DFT results

LaAuAl [Pnma]
functional: r²SCAN
ρ: 8.67 g cm⁻³
decomposition energy ΔE_d (compound minus competing phases): 23 meV/atom
cohesive energy (E_coh): 4.44 eV/atom
density of states at the Fermi level: 0.82 per eV per atom

(001)-oriented LaRh3B2 surface [C2/m]
functional: r²SCAN
work function Φ: 2.05 eV

4H-SiC, doped with 10^20.1 cm⁻³ Al, grown at 1475 °C with anion share 1
functional: VASP (PBEsol with hybrid band edges)
base-10 logarithm of the hole concentration per cm³: 17.25
log₁₀ of the concentration of compensating charges in cm⁻³: 18.4
supersaturation of the dopant: 0.503 eV

Pb3Br7 [C2/m]
functional: r2SCAN+rVV10
ρ: 6.08 g cm⁻³
cohesive energy (E_coh): 2.88 eV/atom